Calculated properties

- silicon-doped AlSb (F-43m) with a dopant concentration of 2.7×10²⁰ atoms/cm³ (1.56% of the antimony replaced), periodic array of neutral dopants, at the undoped r2SCAN+rVV10 lattice, no spin-orbit coupling: r²SCAN (remark: not checked against measurements) ΔEV on doping (host-core aligned) 0.039 eV, spectral weight PKm(k) of the valence band edge state 99 %, Si contribution to the valence band maximum 1.4 %, doping-induced conduction band edge shift (aligned at the host cores) 0.020 eV, CBM spectral weight 100 %, CBM weight on Si 0.3 %
- pristine Cu(110), ordered monolayer of the carboxylic acid C19H38O2 (R-COOH → RCOO* + ½ H2, R = octadecyl), 3.72 molecules per nm², 1 per cell: rev-vdW-DF2 N_gauche in the tails 0 per cell, average number of bonds anchoring the adsorbate to the surface 2 per molecule, average distance from the adsorbate's O to the surface Cu atoms it is bonded to 1.94 Å
- Al4Sb3As [P-43m], Ru on Al's site, an ordered alloy: r2SCAN+rVV10 with HSE06 band edges (remark: such peaks were too low in GaN) photoluminescence peak energy for radiative recombination of a conduction-band electron with the defect in charge state +1 0.73 eV
- Si dangling bond (O_3≡Si•) near the interface of nitrided SiO2 on Si-strained Si0.75Ge0.25(110), 6.1 Å into the amorphous SiO2 from interface 1, total charge 0, reaction: Si• + HF → Si-F + H: r²SCAN (remark: one path at one site in one model; the released atom ends up bonded, not free; not checked against measurements) ETS relative to neutral DB + HF(g) 0.54 eV, energy of the final state with respect to the neutral dangling bond plus free HF -2.06 eV
- interstitial B in amorphous TiSi, relaxed from the largest voids, mean over sites: r²SCAN (remark: a learned potential made the glass) Bader charge of B at the transition state of the easiest hop -1.71 e, V_Bader(B) at the lowest-barrier saddle point 13.4 Å3, m_B at the transition state (TS) of the lowest-barrier hop 0 μ_B, nearest-neighbor distance of B at the saddle point of the lowest-barrier hop 2.07 Å
- Si(110):F with one F per top Si, etch step (*Si)SiF3 + Br(g) → *Si• + SiBrF3(g) (Br• breaking the last Si-Si back bond; once the site has reacted with 2 F2), 1.25 nm² cell: HSE06-D3(BJ)//r2SCAN+rVV10 (remark: not checked against measurements) product desorption energy 0.31 eV
- diffusion of the Rh vacancy along the Σ5 (310)[001] symmetric tilt grain boundary in CsCl-type RhAl: RPBE (remark: not checked against measurements) defect segregation energy, E_seg, from the RhAl bulk to the boundary (negative for attraction) -0.15 eV
- gas-phase oxidative addition Rh(C2H4)2(acac) + CH4 → RhH(C2H4)2(acac)(CH3), acac: acetylacetonate: PBE0-D3(BJ)//ωB97X-D3(BJ) (remark: the same calculation in ωB97M-V missed its lab check on activation energies) ΔH‡ (298 K, singlet path, vs. separated reactants) 156.6 kJ mol⁻¹
- c-BN, substitutional Mn impurity at the B site, charge +1, spin 1/2, about D2d symmetry, nucleus: B with 4 N at 1.54 to 1.57 Å, 2.61 Å from the atom with the most spin, mean of 4 alike: HSE (remark: in a test radical the isotropic part was over 25% off the all-electron value) boron-11 hyperfine tensor eigenvalue closest to zero 11.0 MHz, middle ¹¹B hyperfine tensor eigenvalue (ordered by magnitude) 11.5 MHz, ¹¹B principal hyperfine component Azz (largest in magnitude) 17.4 MHz, part of the ¹¹B hyperfine constant a_iso due to core-electron spin polarization -1.02 MHz
- non-crystalline In–Ga–Zn oxide with [In]:[Ga]:[Zn] = 3:2:1, In atom (bonded to 5 O at 2.06 to 2.20 Å) (the higher in coupling of 2 such), defect-free, quenched sample 8: r²SCAN (remark: such values missed their lab check, which had only other elements; a learned potential made the glass) ¹¹⁵In NMR quadrupolar coupling parameter C_Q 282 MHz, quadrupole asymmetry parameter η 0.51
- α-Al2O3, complex formed by a substitutional Zn impurity at the Al site and a substitutional Si impurity at the Al site, charge +1, C1 symmetry, atom: the defect's Si, with 6 O as neighbours: PBEsol at r2SCAN's lattice highest local vibrational mode (LVM) frequency with only this atom allowed to move 539 1/cm
- non-crystalline In–Ga–Zn oxide with [In]:[Ga]:[Zn] = 5:1:3, O atom (bonded to 1 In and 2 Zn; to 3 In and 1 Zn without the defect; 1.86 Å from the defect) at an O vacancy (charge +2; the missing O was bonded to 3 In and 1 Zn; nearest metals Zn at 2.1 Å, In at 2.5 Å, In at 2.6 Å, In at 2.8 Å and Zn at 3.1 Å): r²SCAN (remark: such values missed their lab check; a learned potential made the glass; includes a lasting rearrangement of the glass) ¹⁷O quadrupole coupling constant (C_Q) 5.16 MHz, quadrupole asymmetry parameter η 0.31
- amorphous gallium zinc oxide with an atomic Ga:Zn ratio of 1:2, Zn atom (neighbours O at 1.92, 1.96 and 2.31 Å; H at 1.62 Å; nearest metal Zn at 2.92 Å; 1.62 Å from the defect) at an O vacancy holding one H (charge -1; as H on metal; the missing O was bonded to 4 Zn; nearest metals Zn at 1.8 Å, Zn at 1.8 Å, Zn at 2.0 Å, Zn at 2.2 Å and Ga at 3.1 Å): r²SCAN (remark: such values missed their lab check; a learned potential made the glass; it may ionize in a larger cell; metals trap two of the electrons, and in HSE06 such forms are almost never as stable as charge +1) ⁶⁷Zn quadrupole coupling C_Q (eQV_zz/h) 36.1 MHz, quadrupole asymmetry parameter η 0.63
- CHCCHCH2CHC* → CCHCH2CHC* + CH* on Pt(111): harmonic transition-state theory on rev-vdW-DF2 (remark: this method missed its lab check on barriers; the saddle has no imaginary mode on a rigid slab) base-10 logarithm of the forward reaction rate constant in s⁻¹ at 200 °C 3.6, base-10 logarithm of the forward reaction rate constant in s⁻¹ at 300 °C 5.3, base-10 logarithm of the forward reaction rate constant in s⁻¹ at 400 °C 6.5, log10 kb (s⁻¹ per site, unit coverages) at 300 °C -2.0
- beta-Si3N4, complex formed by the N vacancy and a substitutional Al impurity at the Si site, on the N site with 3 Si neighbours at a mean 1.73 Å, net spin 0 μB at charge +2 and 1 μB at charge +1: r²SCAN (remark: one charge is never the lowest (negative U); this method missed its lab check) (+1/+2) double donor level above the valence band 0.67 eV, (+1/+2) double donor level below the conduction band 4.32 eV
- C [Fd-3m], Ni on C's site, charge +2, no free-carrier scattering: HSE06 (partly with r2SCAN force constants) + T-matrix and Boltzmann transport (remark: the same calculation in r2SCAN missed its lab check on dopants that give free carriers; rough, as it's largely extrapolated to long waves; from a small supercell, whose images affect the defect strongly) phononic thermal conductivity at room temperature with 1 × 10²¹ defects per cubic centimetre 194 W/(m·K)
- 2H-MoSe2 (P63/mmc) with a substitutional Ru_Mo density of 6.7×10²⁰ cm⁻³ (4.17% of the Mo sublattice), bulk layered crystal, periodic array of neutral dopants, at the undoped r2SCAN+rVV10 lattice, site symmetry mm2, no spin-orbit coupling: LAK on r2SCAN+rVV10 geometries (remark: not checked against measurements; another form is close in energy, and other methods may prefer it) computed band center of the lowest impurity band in the band gap, measured from the valence band maximum 0.42 eV, computed bottom of the lowest impurity band in the gap, above the valence band edge 0.32 eV, computed lowest in-gap IB top above the VBM 0.47 eV, occupancy of the lowest in-gap impurity band 100 %, fraction on Ru of the lowest impurity band in the gap 18 %, share of the lowest impurity band in the gap residing on Ru's neighboring atoms 11 %
- additional H atom in a-W2C, in one cell, at the most stable site, with nearby atoms W 1.86, W 1.86, W 1.89 Å away, without zero-point energy: r²SCAN (remark: not checked against measurements; a learned potential made the glass) solution energy per atom at the most stable site relative to H2 gas -0.23 eV
- monoclinic InGaZnO4 [#10], complex formed by a Zn antisite on the Ga site and a substitutional Sn impurity at the Ga site, Ga and Zn ordered in rows, charge +1, spin 1/2, about C1 symmetry, nucleus: O with 2 Ga at 1.90 to 2.15 Å and 2 Zn at 1.97 to 2.02 Å, 2.65 Å from the atom with the most spin: r2SCAN on HSE06 geometries ¹⁷O quadrupole coupling constant -2.46 MHz, N↑ − N↓ in the atom's Voronoi cell 0.049 electrons
- the reaction Si3H8* → SiH3SiH2* + SiH3* on Si-terminated NbSi2(10-12) precovered with 6.5 Br per nm², 1.53 nm² cell: harmonic transition-state theory on optB88-vdW//rev-vdW-DF2 (remark: the same calculation in rev-vdW-DF2 missed its lab check on clean surfaces' barriers; the surface itself rearranges; the layer rearranges into a higher form than its reference, and a lower one may exist; an adsorbed state may be short-lived; only an estimate, as no saddle converged) log10 kb (s⁻¹ per site, unit coverages) at 300 °C -10.4
- (101)-oriented alpha-cristobalite SiO2 with 4.9 Q3 Si-OH surface sites per nm², band of the bend of OH bonded to Si (mixed with the Si-O stretch of OH bonded to Si; motion of the slab's own bonds; the lower in wavenumber of 2 such; one mode per cell) at the reacting site before the step O-MoCl4* + H2O → O-MoCl3(OH)* + HCl (earlier: MoCl5 binds at O-H and loses Cl as HCl), 1.6 nm² cell: rev-vdW-DF2 (remark: such values missed their lab check in r2SCAN+rVV10) harmonic vibrational frequency 874 1/cm
- α-AlF3(01-12), six-coordinated site, reaction Al* + 3 F* + CH4(g) → Al vacancy + AlF2(CH3)(g) + HF(g) at a top Al atom (originally bonded to 6 F), 1.92 nm² cell: RPBE//r2SCAN+rVV10 (remark: r2SCAN+rVV10 missed its lab check on which materials etch) net reaction energy per atom removed 4.95 eV
- amorphous indium zinc oxide with an atomic In:Zn ratio of 1:1, O atom (bonded to 3 In and 1 Zn; 3.11 Å from the defect) at interstitial H (charge -1; as H on metal; nearest metals In at 1.9 Å, In at 2.0 Å, In at 2.6 Å, In at 3.2 Å and In at 3.5 Å): LAK on r2SCAN geometries (remark: such values missed their lab check; a learned potential made the glass; usually not the lowest form at this charge) ¹⁷O quadrupole coupling constant (C_Q) -2.73 MHz
- otherwise clean InP(110) surface, reaction AsH2* → AsH* + H* (decomposition of an adsorbed fragment; the group's H moves to a surface P atom that is three or more bonds from its site) at two bonded surface atoms (In-AsH2 and P-H), 1.47 nm² cell: RPBE//r2SCAN+rVV10 (remark: not checked against measurements) reaction energy 0.59 eV